First-principles data

| crystal | system | theory | remark | result |
|---|---|---|---|---|
| TiCl₂(ads) → TiCl(ads) + Cl(ads) on Si-terminated C54-phase TiSi₂(111) | - | optB88-vdW//rev-vdW-DF2 | this method puts whole depositions too far uphill | ΔE of reaction with adsorbates at infinite separation 0.18 eV |
| the reaction H2* + F* → HF* + H* on Ru(0001) | - | RPBE//rev-vdW-DF2 | not checked against measurements | ΔE of reaction with adsorbates at infinite separation -0.09 eV |
| bare Mo(110) | reaction Ti(NMe2)4 → C8H23N4Ti* + H* (by C-H scission; Ti(NMe2)4 = tetrakis(dimethylamido)titanium), 1.12 nm² cell | r2SCAN+rVV10 | not checked against measurements | adsorbed-product state energy with respect to the isolated reactants (with annealing of the surface) -4.52 eV |
| reaction Rh(acac)(cod)* + H* → Rh(cod)* + Hacac* on Rh(111) | Hacac: acetylacetone (enol), acac: acetylacetonate, cod: 1,5-cyclooctadiene | r2SCAN+rVV10//rev-vdW-DF2 | this method puts whole depositions too far uphill; the slab's lower magnetic state isn't used | ΔE of reaction with adsorbates at infinite separation 0.30 eV |
| the reaction CHCN* → CH* + CN* on W(110) | - | rev-vdW-DF2 | not checked against measurements | ΔE of reaction with adsorbates at infinite separation -1.27 eV |
| β-Si3N4(0001) with 6.0 Si-H and 6.0 NH per nm² | reaction Si-H* + SiMe3(NMe2) → Si-NMe2* + SiHMe3 (SiMe3(NMe2) = (dimethylamino)trimethylsilane), 1.50 nm² cell | rev-vdW-DF2//r2SCAN+rVV10 | not checked against measurements | energy of the adsorbed products relative to the separated reactants -0.50 eV; ΔEr for non-interacting reactants going to non-interacting products -0.13 eV; energy required to desorb the gaseous product 0.37 eV |
| surface reaction cyclo[CH₂CH₂CHCHCH](ads) → CpH(ads) + H(ads) on TaSi₂(101̄2) with Si termination | - | RPBE//rev-vdW-DF2 | not checked against measurements | ΔE of reaction with adsorbates at infinite separation 0.40 eV |
| amorphous HfO₂ with 6.7 OH/nm² | reaction BCl3 → BCl2* + Cl*, 1.19 nm² cell | optB88-vdW//r2SCAN+rVV10 | not checked against measurements; one patch of a glass that a learned potential made; other bonds change too | energy of the adsorbed products relative to the separated reactants -2.04 eV |
| dissociation of adsorbed BHCl₂ into adsorbed BCl₂ and H on Ni(111) | - | r2SCAN+rVV10//rev-vdW-DF2 | not checked against measurements | ΔE of reaction with adsorbates at infinite separation 0.04 eV |
| amorphous SiO2 with 4.1 OH per nm² | reaction O-H* + O-Si(SiCl3)Cl2* → (O)2Si(SiCl3)Cl* + HCl (later ligand exchange; following O-H* + Si2Cl6 → O-Si(SiCl3)Cl2* + HCl; the grafted Si is bonded to one O of the surface; SiCl3 = trichlorosilyl), 1.45 nm² cell | ωB97M-V//r2SCAN+rVV10 with a CCSD(T) cluster correction | not checked against measurements; may be largely strain; one patch of a glass that a learned potential made | reaction energy to the separated products 0.97 eV; energy change of reaction up to the adsorbed products 0.70 eV; energy of desorption of the gaseous product 0.27 eV |
| AlN(0001), with NH2 on three in four of the top Al atoms and NH3 on the rest | reaction N-H* + Hf(NO3)4 → N-Hf(NO3)3* + HNO3, 1.00 nm² cell | r2SCAN+rVV10 | not checked against measurements; the polar slab has an unscreened field | ΔEr for non-interacting reactants going to non-interacting products -0.32 eV |
| the reaction IrO(chd)* → Ir(chd)* + O* on Ir(211) | chd: 1,3-cyclohexadiene | rev-vdW-DF2 | this method puts whole depositions too far uphill | ΔE of reaction with adsorbates at infinite separation -0.98 eV |
| the reaction MoHCp2* → MoH(Cp)* + (Cp)* on Si-terminated hexagonal MoSi2(10-11) | - | rev-vdW-DF2 | this method puts whole depositions too far uphill; the surface itself rearranges | ΔE of reaction with adsorbates at infinite separation -0.69 eV |
| decomposition CH₃CHCH₂* → CH₃CHCH* + H* over MnP-structured RhSi (011), Si termination, axes b < a < c | - | optB88-vdW//rev-vdW-DF2 | not checked against measurements | ΔE of reaction with adsorbates at infinite separation 0.20 eV |
| CH₃CH* decomposition to CH₂CH* + H* over Mo/N-terminated β-Mo₂N(001) | - | optB88-vdW//rev-vdW-DF2 | not checked against measurements | ΔE of reaction with adsorbates at infinite separation -0.20 eV |
| Si(111) with one H on each top Si atom | etch step (*Si)2SiCl2 + Cl2(g) → (*Si)SiCl3 + *SiCl (Cl2 breaking the Si-Si back bond; once the site has reacted with 1 HCl), 1.15 nm² cell | HSE06-D3(BJ)//r2SCAN+rVV10 | not checked against measurements; a ligand bridges two atoms, which the equation doesn't show; other bonds change too | reaction energy relative to the separated reactants -0.65 eV |
| decomposition Ni(CH₂CHCH₂)* → Ni(CH₂CCH₂)* + H* over Ni-terminated δ-Ni₂Si(100), indexed with b < a < c | - | RPBE//rev-vdW-DF2 | this method puts whole depositions too far uphill | ΔE of reaction with adsorbates at infinite separation 0.71 eV |
| dissociation of adsorbed HCOOH into adsorbed CHOH and O on Cu(111) | - | optB88-vdW//rev-vdW-DF2 | not checked against measurements | ΔE of reaction with adsorbates at infinite separation 1.63 eV |
| W native oxide, modeled as a-WO₃ with 4.1 OH/nm² | reaction O-H* + hexyne → O-(hexyne·H)* (hexyne = 3-hexyne), 1.46 nm² cell | rev-vdW-DF2//r2SCAN+rVV10 | not checked against measurements; one patch of a glass that a learned potential made | adsorbed-product state energy with respect to the isolated reactants (with annealing of the surface) -1.70 eV |
| reaction Ru(Me-amd)2(CO)2* + H* → Ru(Me-amd)(CO)2* + HMe-amd* on Al-terminated RuAl(100) | HMe-amd: N,N'-dimethylacetamidine, Me-amd: N,N'-dimethylacetamidinate | rev-vdW-DF2 | this method puts whole depositions too far uphill | ΔE of reaction with adsorbates at infinite separation -2.97 eV |
| COH(a) → OH(a) + C(a), NbSi₂(101̄2), Si termination | - | RPBE//rev-vdW-DF2 | not checked against measurements | ΔE of reaction with adsorbates at infinite separation -1.10 eV |
| clean TiN (100) facet | reaction MoCp2H2 → C10H11Mo* + H* (by C-H scission, with the H going to the surface's N; MoCp2H2 = bis(cyclopentadienyl)dihydridomolybdenum), 1.16 nm² cell | r2SCAN+rVV10 | not checked against measurements | energy of the adsorbed products relative to the separated reactants -1.12 eV |
| amorphous Al₂O₃ with 7.2 OH/nm² | reaction [C8H17S]* + MoO2Cl2 → Cl* + [C8H17S]MoO2Cl at a full inhibitor layer of 1-octanethiol (bound by OctSH + OH* → C8H17S* + H2O; 4.5 per nm²), 1.11 nm² cell | HSE06-D3(BJ)//r2SCAN+rVV10 | not checked against measurements; one patch of a glass that a learned potential made; the slab has a lower form | energy of the adsorbed products relative to the separated reactants -1.14 eV; ΔEr for non-interacting reactants going to non-interacting products 0.17 eV |
| elementary step SiH₂Cl* + * → SiH₂* + Cl* on Mo₅Si₃(110) with Si termination | - | RPBE//rev-vdW-DF2 | not checked against measurements | ΔE of reaction with adsorbates at infinite separation 0.03 eV |